Calculated properties

In in place of Si near the interface of amorphous SiO2 atop amorphous InGaZnO4 in model 2, interface 1, depth 0.3 Å into a-SiO2, 4 oxygen neighbors / TASK (remark: one site in one model; one charge is only metastable; the same calculation in HSE06 missed its lab check) / E(0/-1) − EV, with EV of amorphous InGaZnO4 -0.14 eV
N_O with added F near the a-Al2O3/a-InGaZnO4 interface, distance from interface 1 into the amorphous InGaZnO4: 2.5 Å / HISS (remark: one site in one model; the glass itself may hold the carrier; includes a wider rearrangement of the stack; an unsure charge correction; the same calculation in HSE06 missed its lab check) / E(+4/-2) − EV, with EV of amorphous InGaZnO4 2.70 eV